r2SCAN predicts that Sc2Fe3Si (P63/mmc) has a shear modulus of 90 GPa and a Young's modulus of 217 GPa.
r²SCAN+rVV10 gives rhombohedral Pd<sub>3</sub>Ge<sub>4</sub> (R-3m) a shear modulus of 31 GPa and a Young's modulus of 86 GPa.
r²SCAN+U predicts that triclinic Na<sub>3</sub>CaFeO<sub>4</sub> (P-1) has a shear modulus of 31 GPa and a Young's modulus of 80 GPa.
r2SCAN gives orthorhombic La<sub>2</sub>Cu<sub>2</sub>Al (Immm) a shear modulus of 16 GPa and a Young's modulus of 44 GPa.
r²SCAN+rVV10 gives rhombohedral La<sub>5</sub>Te<sub>4</sub>Br (R-3m) a shear modulus of 23 GPa and a Young's modulus of 61 GPa.
r2SCAN predicts that cubic HfRu (Fd-3m) has a shear modulus of 46 GPa and a Young's modulus of 128 GPa.
r²SCAN+rVV10 predicts that CuGeAsS (Pca21) has a shear modulus of 39 GPa and a Young's modulus of 101 GPa.
r²SCAN+rVV10 gives orthorhombic CdZnS<sub>2</sub> (Pmn2<sub>1</sub>) a shear modulus of 24 GPa and a Young's modulus of 64 GPa.
r²SCAN+rVV10 gives tetragonal La<sub>2</sub>O (P4/mmm) a shear modulus of 32 GPa and a Young's modulus of 84 GPa.
r²SCAN+U predicts that Ag2CuFeO4 (C2/m) has a shear modulus of 31 GPa and a Young's modulus of 86 GPa.
r²SCAN+rVV10 gives monoclinic Ga<sub>4</sub>Se<sub>3</sub>S<sub>2</sub> (C2/m) a shear modulus of 35 GPa and a Young's modulus of 87 GPa.
r2SCAN predicts that tetragonal Sr<sub>2</sub>Rh<sub>6</sub>P<sub>5</sub> (I4/mmm) has a shear modulus of 51 GPa and a Young's modulus of 132 GPa.
r2SCAN predicts that orthorhombic Pr<sub>3</sub>Mg<sub>2</sub>Ga<sub>9</sub> (Immm) has a shear modulus of 46 GPa and a Young's modulus of 113 GPa.
r2SCAN gives orthorhombic SrCu<sub>5</sub>P<sub>3</sub> (Cmcm) a shear modulus of 46 GPa and a Young's modulus of 120 GPa.
r²SCAN+rVV10 gives tetragonal YZnAsO (P4/nmm) a shear modulus of 43 GPa and a Young's modulus of 110 GPa.
r2SCAN gives rhombohedral Zn<sub>4</sub>Te<sub>3</sub>S (R3m) a shear modulus of 26 GPa and a Young's modulus of 68 GPa.
r²SCAN+U predicts that monoclinic MgCrP<sub>2</sub>O<sub>7</sub> (C2) has a shear modulus of 64 GPa and a Young's modulus of 163 GPa.
r²SCAN+U+rVV10 predicts that orthorhombic MnMoTeO<sub>6</sub> (P2<sub>1</sub>2<sub>1</sub>2) has a shear modulus of 32 GPa and a Young's modulus of 83 GPa.
r2SCAN predicts that SrBiO3 (R3) has a shear modulus of 36 GPa and a Young's modulus of 97 GPa.
r2SCAN predicts that rhombohedral Co<sub>4</sub>ZnSi<sub>3</sub> (R3) has a shear modulus of 122 GPa and a Young's modulus of 308 GPa.
r2SCAN gives Hf4NiAs (I422) a shear modulus of 47 GPa and a Young's modulus of 128 GPa.
r2SCAN gives CaRu6P4 (P-6m2) a shear modulus of 108 GPa and a Young's modulus of 282 GPa.
r²SCAN+rVV10 gives orthorhombic CaCd<sub>2</sub>S<sub>3</sub> (Imm2) a shear modulus of 10 GPa and a Young's modulus of 28 GPa.
r2SCAN gives monoclinic RbMn<sub>2</sub>Te<sub>4</sub> (P2/m) a shear modulus of 9 GPa and a Young's modulus of 23 GPa.
r²SCAN+U gives ilmenite sodium metabismuthate a shear modulus of 32 GPa and a Young's modulus of 82 GPa.
r2SCAN predicts that tetragonal CaMg<sub>2</sub>Au<sub>4</sub> (I4/mmm) has a shear modulus of 28 GPa and a Young's modulus of 77 GPa.
r2SCAN predicts that tetragonal CuZn<sub>2</sub>AlTe<sub>4</sub> (I-42m) has a shear modulus of 26 GPa and a Young's modulus of 67 GPa.
In experiments on Ca2SiO4 (phase not stated), the Young's modulus is 140 GPa. r²SCAN+U predicts that γ-Ca2SiO4 (Pnma) has a shear modulus of 53 GPa and a Young's modulus of 135 GPa.
r2SCAN gives orthorhombic YAuAl (Pnma) a shear modulus of 51 GPa and a Young's modulus of 131 GPa.
r2SCAN gives NaSbTe2 (R-3m) a shear modulus of 19 GPa and a Young's modulus of 47 GPa.
r²SCAN+U predicts that monoclinic KFeCr<sub>2</sub>O<sub>8</sub> (C2/m) has a shear modulus of 20 GPa and a Young's modulus of 49 GPa.
r2SCAN gives Ca2Pt3O8 (R-3m) a shear modulus of 47 GPa and a Young's modulus of 126 GPa.